At the HSE level, a Zr–Be defect pair (Zr_Ga–Be_Ga) in beta-Ga2O3 [C2/m] (ground-state configuration in each charge state) (remark: the supercell may bias an open shell's anisotropy; its two charges lie on unlike sites or axes; not checked against measurements) shows a (+1/0) charge transition level above the VBM at -1.5% hydrostatic volume change of 0.650 eV, a (+1/0) charge transition level above the VBM at +1.5% hydrostatic volume change of 0.738 eV, a (+1/0) charge transition level above the VBM at -2% biaxial strain in the (001) plane of 0.699 eV, a (+1/0) charge transition level above the VBM at +2% biaxial strain in the (001) plane of 0.605 eV, a thermodynamic transition level ε(+1/0) relative to the valence band maximum, uniaxial stress along [100] giving -1% strain of 0.703 eV and a thermodynamic transition level ε(+1/0) relative to the valence band maximum, uniaxial stress along [100] giving +1% strain of 0.685 eV.